Calculated properties

crystal	symmetry	system	method	remark	result
monoclinic HfO2	P21/c	Cu on Hf's site, charge +1, spin 1, about C1 symmetry, nucleus: Cu with 4 O at 1.80 to 1.84 Å, part of the defect, 1.84 Å from the atom with the most spin	DD-PBE0 on HSE06 geometries	not checked against measurements; a lower, rearranged state exists; the ground state is unsure	nuclear quadrupole coupling constant e²qQ/h of ⁶³Cu 95.8 MHz
B4 zinc oxide	-	copper incorporated on the zinc sublattice, charge 0, spin 1/2, about Cs symmetry, nucleus: Cu with 4 O at 1.89 to 2.01 Å, part of the defect and with the most spin	r2SCAN on HSE06 geometries	not checked against measurements; its structure isn't quite that of the measured centre	nuclear quadrupole coupling constant e²qQ/h of ⁶³Cu -142 MHz
HfZrO4	Pc	Cu on Hf's site, polar orthorhombic phase, Hf and Zr in alternate (001) planes, charge -1, spin 1, about C1 symmetry, nucleus: Cu with 5 O at 1.93 to 2.09 Å, part of the defect and with the most spin	HSE06	not checked against measurements	nuclear quadrupole coupling constant e²qQ/h of ⁶³Cu -15.9 MHz; asymmetry parameter η 0.75
sinoite (disilicon dinitride oxide)	-	copper incorporated on the silicon sublattice, charge 0, spin 3/2, about C1 symmetry, nucleus: Cu with 1 O at 1.81 Å and 3 N at 1.87 to 1.89 Å, part of the defect and with the most spin	HSE06	not checked against measurements	nuclear quadrupole coupling constant e²qQ/h of ⁶³Cu 50.7 MHz; asymmetry parameter η 0.38
rutile TiO2	P42/mnm	Cu on Ti's site, charge -2, spin 1/2, about C2h symmetry, nucleus: Cu with 6 O at 1.97 to 2.10 Å, part of the defect and with the most spin	r2SCAN on HSE06 geometries	not checked against measurements	nuclear quadrupole coupling constant e²qQ/h of ⁶³Cu -110 MHz
quartz (silica)	P3_221	boron–copper defect pair (B_{Si}–Cu_{i}), charge -1, spin 1/2, about C2 symmetry, nucleus: Cu with 2 O at 2.07 Å and 1 Si at 2.34 Å, part of the defect and with the most spin	r2SCAN on HSE06 geometries	not checked against measurements; this charge is never the stable one	nuclear quadrupole coupling constant e²qQ/h of ⁶³Cu -28.2 MHz